Q: What does RPBE against the same mixture relaxed again give for Mo3Ge2Si4 in Fmmm (compare: mixture)?
A: The RPBE energy relative to the mixture of competing phases is 35 meV per atom.

Q: What does RPBE against the same mixture relaxed again give for Co8Y3Ge in P6_3/mmc (compare: mixture)?
A: The RPBE energy relative to the mixture of competing phases is 46 meV per atom.

Task: estimate the RPBE against the same mixture relaxed again result for CaTi2Ta4N10 in Cm (compare: mixture).
Answer: RPBE energy relative to the mixture of competing phases 34 meV per atom